dicalcium silicate (space group No. 55) by DD-r2SCANH → bandgap difference (lowest direct − fundamental, DD-r2SCANH) 0.13 eV
sodium niobate (space group No. 33) by DD-r2SCANH with spin-orbit coupling → bandgap difference (lowest direct − fundamental, DD-r2SCANH) 0.00 eV
Cs8AuTl3In5Ga3 (space group R-3) by DD-r2SCANH with spin-orbit coupling → bandgap difference (lowest direct − fundamental, DD-r2SCANH) 0.08 eV